Simulation summary

C4H16Cl4FeN2 (P2_1/c), at 2 GPa by r2SCAN+D3(BJ) → net moment 0.15 μB per atom
RaCr2Bi2 (I4/mmm), at 2 GPa by TPSS → net moment 0.00 μB per atom
Fe2Rh3Pt2 (C2/m) by PBEsol (remark: not the ground state) → net moment 0.98 μB per atom
MgBeMn2Te4 (Cm), +4.5% uniaxial strain along [010], other dimensions held by HSE06 → net moment 0.00 μB per atom
CuGa4MnSe8 (R3m), +4.5% biaxial strain in the (0001) plane by PBEsol → net moment 0.26 μB per atom
Pt7Ni2 (P-31m), spins ferromagnetic by PBEsol → net moment 0.35 μB per atom
PuMg2 (Fd-3m) by r2SCAN → net moment 2.10 μB per atom
VCdBr4 (C2/m), spins parallel by r2SCAN+D3(BJ) → net moment 0.50 μB per atom
NpSn3 (P4/mmm), +1% biaxial strain in the (100) plane by PBEsol → net moment 0.00 μB per atom
Zr3Co3Zn2Hg (Amm2), -3% biaxial strain in the (001) plane by HSE06 → net moment 0.37 μB per atom
ludlockite PbFe4As10O22 by r2SCAN+rVV10 (remark: not the ground state) → net moment 0.54 μB per atom
VTe2 (Pnnm), on the lattice of MnTe2 by r2SCAN → net moment 0.00 μB per atom